Formula, System, Theory, Remark, Shortest bond length Ru-Ru [Å], Longest bond length Ru-Ru [Å], Bond length Ru-N (to the adsorbate) [Å]
bare Ru(0001), "surface Ru atom (bonded to 9 Ru, and to N of the adsorbate; 0.1 Å above the adsorbate-free surface's top heavy atom; one of 4 alike) beside the adsorbed product of the step N2H4 → NH2* + NH2* (N2H4 dissociates at its N-N bond), coverage 0.99 per nm²", r2SCAN+rVV10, the product may have lower forms, 2.60, 2.79, 2.11